Calculated properties

Formula & Symmetry & Case & Method & Result & observed \\
\hline
In$_{2}$GaP$_{3}$ & I$\bar{4}$m2 & germanium at the gallium position, biaxially strained by -1% in the ordered crystal's own (001) plane, 1 out of 5 & PBEsol & unit-cell parameter a 4.005 Å; unit-cell edge length c 17.54 Å; average distance from the dopant site to its 4 nearest neighbors 2.422 Å; per-atom volume change ΔV/V$_{0}$ 0.518 % & - \\
SrCd$_{2}$PAs & P4mm & gold at the cadmium position, 1 of 12 replaced & r²SCAN & unit-cell parameter a 4.382 Å; unit-cell edge length c 7.233 Å; average distance from the dopant site to its 8 nearest neighbors 3.077 Å; per-atom volume change ΔV/V$_{0}$ -0.723 % & - \\
Mg2GeSiN4 & P21 & C substituting for N (site 4 of 4), 1 in 16 & PBEsol & unit-cell parameter a 5.386 Å; length of lattice vector b 5.110 Å; unit-cell edge length c 6.577 Å; average distance from the dopant site to its 4 nearest neighbors 2.025 Å; per-atom volume change ΔV/V$_{0}$ 1.067 % & - \\
Zr$_{3}$MoC$_{4}$ & R$\bar{3}$m & boron at the carbon position (next to 3 Mo and 3 Zr), with 6.25% boron & r²SCAN & unit-cell parameter a 3.269 Å; unit-cell edge length c 32.04 Å; average distance from the dopant site to its 6 nearest neighbors 2.318 Å; per-atom volume change ΔV/V$_{0}$ 0.506 % & - \\
tetragonal perovskite PTO & - & - & PBE & unit-cell parameter a 3.842 Å; unit-cell edge length c 4.759 Å; crystal density 7.163 g/cm³; average nearest-neighbor distance ⟨d$_{NN}$⟩ 1.993 Å; mean nearest-neighbour distance of Ti 1.747 Å & a = 3.896 Å (perovskite cell, c/a 1.063), density = 7.82 g/cm³ (macedonite, tetragonal, natural mineral) \\
SnGe2SeTe2 & P3m1 & - & PBE & unit-cell parameter a 4.237 Å; unit-cell edge length c 10.97 Å & - \\
ScTaRu$_{2}$Si$_{2}$ & Pmn2$_{1}$ & - & PBE & unit-cell parameter a 4.010 Å; length of lattice vector b 6.304 Å; unit-cell edge length c 7.296 Å & - \\
wurtzite gallium(III) nitride & P6$_{3}$mc & antimony at the gallium position, doped at 1 in 18, biaxially strained by +0.75% in the (0001) plane & PBE & unit-cell parameter a 3.243 Å; unit-cell edge length c 5.330 Å; average distance from the dopant site to its 4 nearest neighbors 2.239 Å; per-atom volume change ΔV/V$_{0}$ 2.006 % & - \\
Sn2PtSSe5 & Cm & - & PBE+D3(BJ) & unit-cell parameter a 6.514 Å; length of lattice vector b 11.31 Å; unit-cell edge length c 5.808 Å; lattice angle β of the conventional cell 91.39 ° & - \\
In2AlSb3 & I-4m2 & - & PBE & unit-cell parameter a 4.585 Å; unit-cell edge length c 19.61 Å & - \\
Nb2Mo3 & - & (100) film, about 13 Å thick ({211} on the underlying cubic axes) & PBE & unit-cell parameter a 2.796 Å; length of lattice vector b 4.532 Å; average nearest-neighbor distance ⟨d$_{NN}$⟩ 2.652 Å; thickness d from the bottommost to the topmost atom 11.38 Å & - \\
HfZr$_{2}$N$_{3}$ & I4/mmm & tantalum at the hafnium position, 1 of 5 replaced & PBE & unit-cell parameter a 3.231 Å; unit-cell edge length c 13.70 Å; average distance from the dopant site to its 6 nearest neighbors 2.276 Å; per-atom volume change ΔV/V$_{0}$ -0.588 % & - \\
Si5Ge2Sn3 & R3m & - & PBEsol & unit-cell parameter a 4.110 Å; unit-cell edge length c 50.49 Å & - \\
TaNbN2 & Imm2 & Hf substituting for Ta, 1 in 9 & PBE & unit-cell parameter a 2.914 Å; length of lattice vector b 2.916 Å; unit-cell edge length c 10.35 Å; average distance from the dopant site to its 6 nearest neighbors 2.261 Å; per-atom volume change ΔV/V$_{0}$ 0.418 % & - \\
ZrTa$_{2}$WC$_{4}$ & Cmmm & molybdenum at the tungsten position, 1 of 4 replaced & PBE & unit-cell parameter a 6.357 Å; length of lattice vector b 9.000 Å; unit-cell edge length c 3.185 Å; average distance from the dopant site to its 6 nearest neighbors 2.221 Å; per-atom volume change ΔV/V$_{0}$ -0.010 % & - \\
NbW2CN2 & P3m1 & Hf substituting for Nb, 1 in 4 & PBE & unit-cell parameter a 2.934 Å; unit-cell edge length c 8.644 Å; average distance from the dopant site to its 6 nearest neighbors 2.305 Å; per-atom volume change ΔV/V$_{0}$ 0.837 % & - \\